Relaxed structures from a DFT study of S on Te's site at the Zn core of the 30° Shockley partial in ZnTe (F-43m)

They can include metastable forms and reference structures, such as a clean host or a free molecule. Learned potentials proposed many of the starting structures, and made any amorphous part.

The defect in the dipole's cell (STe287Zn288), relaxed in r2SCAN:
576
Lattice="23.1802 -21.2111 1.0321 21.8721 21.2111 -1.1864 0 0 17.2967" pbc="T T T"
Te 11.874 10.112 -0.562
Zn 14.38 10.991 -0.45
Zn 29.393 11.074 -0.531
Te 29.393 13.694 -0.494
Te 16.928 6.588 -0.386
Zn 26.93 7.531 -0.411
Te 19.408 10.13 -0.381
Te 26.91 10.163 -0.432
Zn 21.906 11.02 -0.377
Te 14.409 13.666 -0.444
Te 21.919 13.668 -0.355
Zn 16.92 14.549 -0.373
Zn 24.419 14.568 -0.386
Zn 24.523 3.982 -0.261
Te 24.456 6.622 -0.347
Zn 19.422 7.475 -0.348
Te 24.456 17.211 -0.313
Zn 19.497 18.096 -0.268
Te 22.056 3.082 -0.236
Zn 22.237 0.44 -0.064
Zn 29.678 0.508 -0.065
Te 19.775 -0.452 -0.045
Te 27.249 -0.453 -0.048
Zn 14.736 0.342 0.003
Te 24.943 -3.979 0.125
Zn 19.903 -3.095 0.111
Te 17.431 -3.983 0.172
Zn 27.434 -3.107 0.155
Te 30.06 -7.49 0.291
Te 32.593 -3.898 0.282
Te 15.011 -7.516 0.351
Zn 32.568 -6.6 0.378
Zn 12.475 -3.081 0.353
Zn 10.02 -6.631 0.585
Te 10.003 -4.027 0.639
Zn 35.134 -3.092 0.631
Te 40.151 -3.997 0.73
Zn 5.089 -3.09 0.808
Te 42.807 -0.457 0.9
Te 5.173 -0.442 0.929
Te 35.385 -0.382 0.907
Zn 2.727 0.457 1.027
Zn 40.353 0.458 0.962
Te 40.477 3.101 1.14
Zn 35.805 4.016 1.121
Zn 5.509 3.968 1.278
Te 35.698 6.642 1.361
Zn 33.173 0.746 1.537
Zn 8.103 7.46 1.486
Te 10.686 2.971 1.568
Te 33.248 3.299 1.561
Zn 30.658 7.591 1.604
Te 30.654 10.206 1.616
Zn 13.17 3.896 1.724
Te 13.15 6.572 1.677
Te 28.198 6.653 1.746
Te 15.646 10.123 1.722
Zn 25.654 11.045 1.738
Zn 28.156 14.585 1.684
Zn 28.233 4.024 1.826
Te 20.701 6.609 1.824
Zn 15.649 7.455 1.761
Zn 23.187 7.5 1.813
Te 23.164 10.144 1.784
Zn 18.147 11.007 1.775
Te 18.167 13.667 1.79
Te 25.659 13.682 1.765
Zn 20.675 14.55 1.812
Te 18.288 3.073 1.884
Te 25.791 3.089 1.911
Zn 20.768 3.961 1.908
Te 20.722 17.201 1.884
Zn 23.232 18.108 1.862
Zn 11.169 0.298 1.983
Te 23.512 -0.452 2.113
Te 30.982 -0.435 2.123
Zn 18.502 0.431 2.103
Zn 25.972 0.451 2.092
Te 16.055 -0.472 2.172
Te 26.141 -18.105 2.281
Zn 21.133 -17.212 2.287
Te 21.178 -3.979 2.281
Te 28.739 -3.969 2.344
Zn 16.17 -3.106 2.339
Zn 23.66 -3.098 2.27
Te 21.237 -14.57 2.385
Te 28.749 -14.58 2.405
Zn 23.749 -13.685 2.37
Te 23.771 -11.033 2.396
Zn 26.278 -10.16 2.418
Zn 18.783 -10.143 2.429
Te 18.754 -7.506 2.41
Te 26.271 -7.501 2.385
Zn 21.241 -6.623 2.365
Zn 28.776 -6.64 2.438
Zn 31.246 -3.116 2.393
Zn 16.304 -13.651 2.461
Te 31.299 -11.071 2.51
Te 16.29 -11.027 2.506
Zn 13.759 -6.646 2.528
Te 13.719 -4.031 2.483
Zn 33.805 -10.196 2.614
Te 33.82 -7.507 2.562
Zn 11.286 -10.148 2.673
Te 11.271 -7.532 2.719
Zn 36.335 -6.656 2.739
Te 36.384 -3.975 2.802
Zn 8.808 -3.103 2.845
Te 6.304 -3.999 2.945
Zn 38.927 -3.127 2.908
Te 8.858 -0.479 3.084
Te 39.091 -0.468 3.107
Zn 6.436 0.476 3.085
Zn 36.669 0.513 3.126
Zn 44.062 0.455 3.076
Te 1.467 -0.448 3.175
Te 6.77 3.106 3.444
Te 36.844 3.134 3.391
Zn 39.35 4.013 3.353
Zn 9.362 3.914 3.642
Zn 34.448 7.543 3.554
Te 9.349 6.586 3.673
Te 31.935 6.73 3.745
Zn 31.925 4.129 3.751
Zn 11.87 7.435 3.82
Te 11.877 10.121 3.765
Zn 29.394 11.074 3.794
Te 29.393 13.695 3.832
Te 14.508 3.049 3.942
Te 16.931 6.597 3.942
Zn 26.931 7.531 3.913
Te 19.408 10.134 3.942
Te 26.911 10.164 3.893
Zn 14.382 10.997 3.874
Zn 21.906 11.022 3.948
Te 14.407 13.67 3.877
Zn 24.418 14.569 3.938
Te 29.518 3.129 3.982
Zn 16.995 3.94 4.028
Te 24.457 6.622 3.977
Zn 19.426 7.481 3.978
Te 21.918 13.669 3.969
Zn 16.923 14.534 3.958
Te 24.455 17.211 4.007
Te 22.055 3.082 4.087
Zn 24.522 3.982 4.063
Zn 19.499 18.091 4.059
Te 12.355 -0.5 4.312
Te 19.782 -0.454 4.277
Te 27.25 -0.45 4.275
Zn 14.789 0.422 4.322
Zn 22.242 0.441 4.259
Zn 29.678 0.511 4.255
Te 22.368 -18.106 4.442
Zn 24.9 -17.219 4.444
Te 24.944 -3.974 4.449
Zn 19.909 -3.097 4.435
Te 24.988 -14.566 4.528
Te 22.504 -7.5 4.532
Zn 25 -6.627 4.536
Te 17.44 -3.992 4.5
Zn 27.436 -3.103 4.478
Te 17.518 -14.561 4.615
Zn 20.017 -13.671 4.558
Zn 27.512 -13.701 4.569
Te 20.026 -11.029 4.587
Te 27.535 -11.037 4.587
Zn 22.524 -10.148 4.559
Te 30.057 -7.505 4.617
Zn 17.495 -6.626 4.576
Te 32.582 -3.917 4.607
Zn 12.457 -3.108 4.635
Zn 15.041 -10.151 4.681
Zn 30.053 -10.187 4.666
Te 15.016 -7.528 4.678
Zn 32.562 -6.615 4.702
Te 12.55 -11.043 4.803
Zn 10.025 -6.649 4.905
Te 10.004 -4.037 4.978
Zn 35.119 -3.134 4.972
Te 40.159 -4.018 5.066
Zn 5.089 -3.092 5.126
Te 42.812 -0.462 5.229
Te 5.179 -0.444 5.237
Te 35.365 -0.445 5.262
Zn 2.733 0.459 5.343
Zn 40.355 0.452 5.284
Zn 10.042 0.297 5.407
Te 40.54 3.095 5.499
Zn 5.521 3.963 5.616
Zn 35.699 4.095 5.617
Te 35.686 6.702 5.715
Te 10.582 2.962 5.811
Zn 8.111 7.44 5.845
Zn 33.173 0.732 5.863
Te 33.191 3.289 5.912
Zn 30.666 7.585 5.928
Te 30.66 10.201 5.938
Te 13.124 6.519 6.002
Te 15.635 10.106 6.046
Zn 28.146 14.577 6.012
Zn 13.132 3.813 6.057
Zn 28.246 4.022 6.141
Te 20.704 6.611 6.149
Te 28.203 6.651 6.068
Zn 15.622 7.432 6.087
Zn 23.19 7.499 6.138
Te 23.163 10.143 6.109
Zn 18.139 10.993 6.102
Zn 25.653 11.04 6.064
Te 18.166 13.653 6.12
Te 25.653 13.675 6.09
Zn 20.673 14.546 6.138
Te 18.297 3.073 6.214
Te 25.799 3.09 6.232
Zn 20.776 3.962 6.236
Te 20.726 17.197 6.211
Zn 23.237 18.105 6.187
Te 23.513 -0.449 6.439
Te 30.975 -0.44 6.445
Zn 18.508 0.429 6.419
Zn 25.973 0.452 6.416
Te 16.06 -0.465 6.487
Te 26.145 -18.104 6.599
Zn 21.176 -17.21 6.63
Te 21.181 -3.975 6.608
Zn 16.158 -3.105 6.648
Zn 23.662 -3.095 6.595
Te 21.247 -14.565 6.709
Te 28.752 -14.585 6.736
Zn 23.755 -13.681 6.695
Te 23.775 -11.029 6.72
Zn 26.281 -10.158 6.741
Te 18.756 -7.5 6.738
Te 26.271 -7.499 6.708
Zn 21.243 -6.619 6.69
Te 28.736 -3.97 6.667
Zn 31.243 -3.119 6.717
Zn 16.316 -13.646 6.794
Te 31.3 -11.084 6.846
Te 16.294 -11.021 6.834
Zn 18.787 -10.136 6.756
Zn 13.757 -6.631 6.841
Zn 28.775 -6.639 6.759
Te 13.704 -4.016 6.798
Zn 33.802 -10.197 6.941
Te 33.819 -7.511 6.889
Zn 11.293 -10.155 6.988
Te 11.275 -7.535 7.043
Zn 36.337 -6.671 7.069
Te 36.388 -3.995 7.137
Zn 8.768 -3.068 7.151
Zn 38.925 -3.13 7.232
Te 6.285 -4.011 7.27
Te 39.086 -0.466 7.428
Zn 6.473 0.387 7.407
Zn 44.074 0.452 7.4
Te 1.48 -0.45 7.498
Te 8.867 -0.515 7.543
Zn 36.663 0.512 7.453
Zn 39.348 4.017 7.677
Te 6.75 3.053 7.781
Te 36.841 3.132 7.782
Zn 34.438 7.573 7.906
Zn 9.345 3.782 7.987
Te 9.357 6.505 8.015
Zn 31.899 4.131 8.102
Te 31.934 6.731 8.077
Zn 11.857 7.421 8.138
Te 11.873 10.109 8.087
Zn 29.4 11.068 8.118
Zn 26.937 7.527 8.238
Te 26.915 10.16 8.216
Zn 14.378 10.989 8.198
Te 14.407 13.662 8.207
Te 29.396 13.689 8.154
Te 14.492 3.009 8.269
Te 29.502 3.125 8.316
Zn 16.968 3.927 8.342
Te 16.927 6.588 8.262
Te 24.461 6.621 8.302
Zn 19.421 7.476 8.301
Te 19.407 10.13 8.269
Zn 21.905 11.02 8.272
Te 21.917 13.668 8.295
Zn 16.921 14.533 8.282
Zn 24.417 14.568 8.263
Te 24.454 17.21 8.337
Te 22.063 3.084 8.413
Zn 24.534 3.981 8.389
Zn 19.498 18.091 8.382
Te 12.339 -0.554 8.507
Te 19.776 -0.45 8.603
Te 27.248 -0.453 8.599
Zn 22.239 0.442 8.584
Zn 29.677 0.507 8.58
Zn 14.735 0.341 8.652
Te 22.395 -18.109 8.783
Zn 24.917 -17.218 8.771
Te 17.431 -3.981 8.82
Te 24.944 -3.975 8.774
Zn 19.904 -3.093 8.759
Zn 27.436 -3.105 8.804
Te 17.523 -14.559 8.944
Te 24.991 -14.564 8.853
Zn 20.024 -13.671 8.882
Zn 27.51 -13.694 8.891
Te 20.029 -11.029 8.912
Te 27.535 -11.031 8.91
Zn 22.527 -10.148 8.883
Te 22.506 -7.5 8.856
Te 30.056 -7.496 8.94
Zn 17.492 -6.616 8.901
Zn 25.002 -6.628 8.861
Te 32.582 -3.915 8.931
Zn 30.05 -10.172 8.985
Zn 15.043 -10.139 9.006
Te 15.012 -7.516 8.999
Zn 32.563 -6.612 9.026
Zn 12.475 -3.083 9.001
Te 12.547 -11.02 9.139
Zn 10.025 -6.64 9.233
Te 10.005 -4.034 9.287
Zn 35.12 -3.135 9.298
Te 40.158 -4.018 9.39
Zn 5.088 -3.09 9.457
Te 42.811 -0.461 9.549
Te 5.172 -0.442 9.579
Te 35.364 -0.445 9.595
Zn 40.354 0.454 9.605
Zn 2.727 0.458 9.678
Te 40.541 3.097 9.826
Zn 5.506 3.968 9.928
Zn 35.7 4.094 10.005
Te 35.686 6.702 10.051
Zn 8.102 7.459 10.136
Zn 33.174 0.731 10.201
Te 10.685 2.97 10.216
Te 33.191 3.288 10.251
Te 13.149 6.571 10.325
Zn 30.667 7.582 10.261
Te 30.659 10.199 10.267
Zn 28.157 14.583 10.33
Zn 13.169 3.895 10.372
Te 28.205 6.65 10.398
Zn 15.649 7.455 10.409
Te 15.645 10.122 10.371
Te 23.165 10.144 10.431
Zn 18.147 11.006 10.428
Zn 25.656 11.043 10.385
Te 18.167 13.666 10.449
Te 25.66 13.681 10.412
Te 18.29 3.073 10.532
Zn 28.253 4.021 10.484
Te 20.702 6.609 10.472
Zn 23.188 7.5 10.46
Zn 20.674 14.551 10.463
Te 20.721 17.201 10.537
Zn 23.23 18.108 10.512
Zn 11.169 0.297 10.631
Te 25.804 3.09 10.563
Zn 20.77 3.961 10.556
Zn 25.974 0.452 10.74
Te 16.055 -0.472 10.82
Te 23.514 -0.449 10.762
Te 30.972 -0.439 10.771
Zn 18.503 0.431 10.751
Te 26.138 -18.104 10.935
Te 21.18 -3.975 10.93
Zn 23.661 -3.095 10.919
Zn 21.179 -17.21 10.958
Te 21.249 -14.565 11.035
Zn 23.758 -13.681 11.02
Te 23.776 -11.029 11.045
Te 26.272 -7.499 11.034
Zn 21.243 -6.619 11.014
Te 28.738 -3.97 10.993
Zn 16.17 -3.106 10.987
Zn 31.244 -3.117 11.043
Te 28.748 -14.58 11.055
Zn 16.315 -13.644 11.122
Zn 26.282 -10.158 11.068
Zn 18.787 -10.136 11.079
Te 18.755 -7.5 11.059
Zn 28.777 -6.64 11.088
Te 13.719 -4.032 11.131
Te 31.299 -11.072 11.159
Te 16.293 -11.019 11.157
Te 33.821 -7.508 11.213
Zn 13.76 -6.648 11.177
Zn 11.293 -10.159 11.33
Zn 33.805 -10.197 11.264
Te 11.275 -7.541 11.37
Zn 36.337 -6.664 11.396
Te 36.388 -3.985 11.468
Zn 8.809 -3.106 11.492
Te 6.304 -4 11.592
Zn 38.927 -3.125 11.556
Te 8.858 -0.481 11.731
Zn 6.437 0.476 11.733
Zn 44.06 0.456 11.727
Te 39.086 -0.463 11.75
Te 1.465 -0.447 11.825
Zn 36.661 0.516 11.786
Zn 39.346 4.014 12.001
Te 6.771 3.106 12.093
Te 36.845 3.13 12.169
Zn 9.363 3.915 12.29
Te 9.35 6.587 12.322
Zn 34.45 7.545 12.255
Te 31.937 6.728 12.411
Te 11.878 10.122 12.415
Zn 29.395 11.073 12.441
Zn 31.937 4.127 12.458
Zn 11.87 7.436 12.469
Te 26.911 10.163 12.54
Zn 14.384 10.995 12.525
Te 14.411 13.667 12.53
Te 29.393 13.694 12.479
Te 14.508 3.049 12.59
Te 16.932 6.597 12.59
Te 24.458 6.622 12.624
Zn 19.426 7.48 12.626
Zn 26.932 7.53 12.561
Te 19.409 10.133 12.593
Zn 21.907 11.022 12.596
Te 21.919 13.67 12.618
Zn 16.921 14.549 12.613
Zn 24.42 14.569 12.585
Te 22.056 3.082 12.734
Te 29.527 3.129 12.655
Zn 16.995 3.94 12.675
Zn 24.524 3.982 12.71
Te 24.456 17.211 12.656
Zn 19.494 18.097 12.709
Te 19.783 -0.454 12.926
Te 27.248 -0.449 12.925
Zn 22.243 0.441 12.908
Zn 29.677 0.51 12.906
Te 12.355 -0.5 12.959
Zn 14.789 0.422 12.97
Te 22.373 -18.106 13.124
Zn 24.903 -17.218 13.106
Te 17.44 -3.991 13.149
Te 24.944 -3.973 13.098
Zn 19.909 -3.096 13.085
Zn 27.435 -3.102 13.128
Te 24.99 -14.565 13.181
Zn 20.019 -13.67 13.204
Zn 27.514 -13.699 13.22
Te 20.027 -11.028 13.235
Te 27.537 -11.035 13.237
Zn 22.525 -10.148 13.206
Te 22.505 -7.5 13.18
Zn 17.496 -6.625 13.227
Zn 25 -6.627 13.185
Te 17.52 -14.559 13.27
Zn 30.056 -10.182 13.315
Zn 15.041 -10.15 13.334
Te 15.016 -7.527 13.329
Te 30.062 -7.499 13.266
Zn 32.567 -6.603 13.35
Te 32.592 -3.901 13.256
Zn 12.457 -3.108 13.283
Te 12.551 -11.041 13.476
Zn 10.025 -6.649 13.552
Te 10.005 -4.038 13.625
Zn 35.129 -3.099 13.629
Te 40.15 -3.998 13.726
Zn 5.09 -3.091 13.773
Te 42.801 -0.455 13.878
Te 5.179 -0.444 13.885
Zn 40.348 0.467 13.927
Te 35.397 -0.4 13.961
Zn 2.733 0.459 13.993
Zn 10.043 0.297 14.054
Te 40.484 3.104 14.182
Zn 5.525 3.965 14.267
Te 35.699 6.651 14.4
Zn 33.177 0.73 14.534
Te 10.584 2.962 14.458
Zn 35.79 4.026 14.481
Zn 8.113 7.443 14.494
Te 33.237 3.287 14.614
Zn 30.659 7.591 14.583
Te 30.655 10.207 14.589
Zn 13.133 3.814 14.705
Te 13.125 6.52 14.651
Te 28.198 6.653 14.72
Zn 15.624 7.431 14.736
Te 15.637 10.106 14.696
Zn 25.653 11.04 14.71
Te 25.654 13.676 14.737
Zn 28.147 14.578 14.658
Zn 28.237 4.024 14.799
Te 20.703 6.609 14.796
Zn 23.189 7.499 14.784
Te 23.163 10.142 14.756
Zn 18.14 10.996 14.751
Te 18.168 13.658 14.768
Zn 20.675 14.549 14.786
Zn 23.237 18.107 14.835
Te 18.296 3.073 14.861
Te 25.793 3.09 14.883
Zn 20.774 3.961 14.882
Te 20.725 17.201 14.858
Te 16.06 -0.465 15.136
Te 23.512 -0.451 15.088
Te 30.973 -0.437 15.095
Zn 18.508 0.429 15.068
Zn 25.972 0.452 15.067
Zn 23.661 -3.097 15.245
Te 26.151 -18.104 15.255
Zn 21.137 -17.21 15.298
Zn 23.749 -13.683 15.345
Zn 21.242 -6.622 15.34
Te 21.18 -3.978 15.257
Te 28.738 -3.968 15.315
Zn 16.158 -3.104 15.297
Te 21.238 -14.568 15.359
Te 28.754 -14.583 15.386
Te 23.771 -11.032 15.369
Zn 26.278 -10.158 15.39
Zn 18.785 -10.142 15.406
Te 18.755 -7.505 15.388
Te 26.271 -7.5 15.356
Zn 28.776 -6.637 15.408
Te 13.704 -4.014 15.447
Zn 31.244 -3.115 15.366
Zn 16.309 -13.648 15.452
Te 31.301 -11.08 15.495
Te 16.292 -11.026 15.485
Te 33.82 -7.504 15.537
Zn 13.756 -6.629 15.491
Zn 33.803 -10.192 15.59
Zn 11.287 -10.144 15.646
Te 11.272 -7.527 15.695
Zn 36.338 -6.669 15.718
Te 36.388 -3.989 15.783
Zn 8.768 -3.067 15.797
Te 6.286 -4.01 15.917
Zn 38.901 -3.082 15.882
Zn 44.069 0.454 16.047
Te 1.476 -0.449 16.145
Te 39.052 -0.4 16.081
Zn 6.474 0.388 16.054
Zn 36.696 0.758 16.142
Te 8.868 -0.513 16.19
Zn 39.126 3.943 16.328
Te 6.755 3.053 16.429
S 36.841 3.139 16.413
Zn 9.349 3.783 16.635
Zn 34.441 7.578 16.554
Te 9.359 6.507 16.663
Te 31.931 6.737 16.726
Zn 31.891 4.134 16.76
Zn 11.858 7.423 16.786
Te 14.493 3.01 16.917
Te 29.498 3.126 16.969
Zn 16.968 3.927 16.991
Te 12.339 -0.552 17.155
Te 22.385 -18.109 17.431
Zn 24.911 -17.217 17.419
Te 24.988 -14.564 17.501
Zn 19.993 -13.704 17.529
Zn 27.508 -13.693 17.54
Zn 22.514 -10.162 17.531
Te 22.501 -7.51 17.505
Zn 17.492 -6.618 17.549
Zn 24.997 -6.634 17.509
Te 17.486 -14.615 17.592
Te 20.014 -11.054 17.56
Te 27.536 -11.03 17.558
Zn 30.051 -10.167 17.634
Zn 15.04 -10.14 17.655
Te 12.544 -11.019 17.788
